Calculated properties

Si(100)-(2×1), with one H on each dimer atom, C atom (in CHF2; bonded to H and 2 F, and to Si of the surface) of reacted CF2 (turned into CHF2 (with H from the slab, on Si)), coverage 0.85 per nm²
functional: r2SCAN ΔSCF on r2SCAN+rVV10 geometries
remark: other products may be lower
C 1s core-electron binding energy (CEBE) from the adsorbate-free substrate's vacuum level on a scale anchored to one measured line: 293.04 eV

dissociation of CoHCl into CoH and Cl in the gas phase
functional: B2GP-PLYP-D3(BJ)//ωB97X-D3(BJ)
remark: not checked against measurements; spin-contaminated; an electronic state is unsure
bond dissociation energy at 0 K: 4.46 eV

α-cristobalite SiO₂ (101) with silanol number αOH = 4.9 nm⁻² (single silanols), C atom (in C8H21HfN2; bonded to 2 H, N and C; C-N 1.45 Å, C-C 1.53 Å) of the adsorbed product of the step O-Hf(NEt2)3* → O-HfH(NEt2)2* + EtN=CHMe (earlier: Hf(NEt2)4 binds at O-H and loses NEt2 as HNEt2), surface concentration Γ = 0.61 nm⁻²
functional: r2SCAN+rVV10
remark: the product may have lower forms
minimum C–H bond length: 1.10 Å
longest C–H bond length: 1.11 Å
height above the topmost non-hydrogen atom of the adsorbate-free surface: 3.2 Å

SiCl4 adsorbed on chlorinated α-Al2O3(0001), with 5.1 terminal Cl and 5.1 bridging OH per nm², adsorbed without dissociation, 0.73/nm²
functional: RPBE-D3//r2SCAN+rVV10
remark: not checked against measurements
adsorption energy (negative if bound): -0.24 eV

bare W(110) surface versus an amorphous Si₃N₄ surface with 4.3 NH₂ per nm² and 4.3 NH per nm², initial uptake of MoCl5 after the inhibitor trimethylamine (100 Pa; a full layer wherever it stays), precursor pressure of 10 Pa
functional: transition-state theory on rev-vdW-DF2//r2SCAN+rVV10 (no better than guessing on published processes)
remark: this method missed its lab check on sticking probabilities; first steps on ideal surfaces, not a film's selectivity; one patch of a glass that a learned potential made; the limits are for a further step that takes 1 s or no time; the slab has a lower form; this approach missed its lab check on selectivity; uptake on Si3N4 may be too high; uptake on W(110) is rough
lower estimate of log10 of the relative uptake rate, W(110) vs. Si₃N₄, at T = 550 °C: 0.4
upper limit of the log10 uptake-rate ratio W(110)/Si₃N₄ at 550 °C: 1.4

a-InGaZnO (In:Ga:Zn = 10:1:1), O atom (bonded to 3 In and 1 Ga at 2.05 to 2.19 Å), undefected host, quenched structure no. 3
functional: r²SCAN
remark: such values missed their lab check; a learned potential made the glass
¹⁷O quadrupolar coupling constant C_Q: -1.19 MHz
ηQ: 0.84

splitting of the Ge-Ge bond by aqueous F⁻ in the Ge(GeH₃)F₂-GeH₃ cluster representing germanium, with 3 extra explicit water molecules and 1 M etchant, via an associative route
functional: ωB97M-V/C-PCM//B3LYP-D4
remark: this method missed its lab check; no saddle was found, so a constrained structure stands in for it
activation free energy from the separated reactants to the first transition state (Ge–F bond formation) at 25 °C: 36.7 kJ mol⁻¹

gas-phase reaction Ru(C2H5)Cp(CO) + Si(CH3)(OSiH3)3 → Ru(Si(OSiH3)3)(C2H5)(CH3)Cp(CO), second reactant: a molecular model of a methyl; surface modeled: a low-k organosilicate
functional: ωB97M-V//ωB97X-D3(BJ)
remark: another of the model's groups binds in the highest saddle, which may lie too low
Eckart tunnelling factor κ at 100 °C for the highest TS: 1
Eckart tunnelling factor κ at 200 °C for the highest TS: 1
Eckart tunnelling factor κ at 300 °C for the highest TS: 1
Eckart tunnelling factor κ at 400 °C for the highest TS: 1

gas-phase dissociative electron attachment e⁻ + ZrF4(NCMe) → ZrF4⁻ + MeCN, NCMe: acetonitrile
functional: ωB97M-V//ωB97X-D3(BJ)
remark: not checked against measurements
thermodynamic threshold energy at 0 K: 0.21 eV

loss of CHF₂ from CF₃OCHF₂ to give CF₃O in the gas phase, parent molecule: difluoromethyl trifluoromethyl ether
functional: PBE0-D3(BJ)//ωB97X-D3(BJ)
remark: not checked against measurements
bond dissociation energy at 0 K: 4.30 eV

otherwise H-terminated 4H-SiC(0001̄) with bilayer steps, reaction CH3* + H* → CH4(g) (recombinative desorption) at an atom of a step's edge and a top atom bonded to it (Si-CH3 and C-H), slab model with a 2.62 nm² lateral cell
functional: transition-state theory on HSE06-D3(BJ)//r2SCAN+rVV10
remark: r2SCAN+rVV10 missed its lab check on barriers
log10 of k in 1/s for the activated step at a temperature of 1100 °C: 1.4
log10 of k in 1/s for the activated step at a temperature of 1350 °C: 3.3
log10 of k in 1/s for the activated step at a temperature of 1600 °C: 4.7

Co1 Si2 in Fm3̄m, #225, Co_Si-V_Si pair
functional: RPBE + transition-state theory with r2SCAN vibrations
remark: the same calculation in r2SCAN missed its lab check on diffusion in compounds; its lowest form is 2 × Si vacancy plus Co interstitial; the vibrations may not be converged with the k-points; a lower path may exist
log10 Dd (Dd in cm²/s, diffusivity of the defect itself, T = 300 °C): -17.2

thermal atomic layer deposition of Ni₂Si by sequential exposure to NiCl₂, SiHCl₃ and H₂ on the Ni-terminated (100) surface of δ-Ni₂Si (lattice parameters b < a < c), doses: 10 Pa for 2 s then 100 Pa for 10 s then 100 Pa for 10 s, with 5 s purges
functional: a mean-field microkinetic model on rev-vdW-DF2 (worse than guessing on published processes)
remark: this model missed its lab check; growth from the precursor alone may be false; saturation is unsure, as dense layers rebuild the surface; unlimited, CVD-like growth from an endless supply of gas; the amount may depend on the film's assumed reach
net Ni gain per ALD cycle at a substrate temperature of 400 °C: 37 atoms/nm²
net Si gain per ALD cycle at a substrate temperature of 400 °C: 18 atoms/nm²

HfO₂ (Pca2₁), (111)-oriented film, +2% biaxial strain
functional: GGA-PBEsol
remark: not checked against measurements
lattice constant a: 5.277 Å
b-axis lattice constant: 5.059 Å
c-axis lattice parameter: 5.073 Å

Pt single atom on pristine 1T-phase HfSe₂ monolayer, free-standing
functional: HSE06+rVV10 on r2SCAN+rVV10 geometries
remark: not checked against measurements
through-sheet diffusion barrier from where the atom lands: 1.43 eV

gaseous SO⁻, doublet, anion of: sulfur monoxide
functional: ωB97X-D3(BJ)
S–O separation: 1.566 Å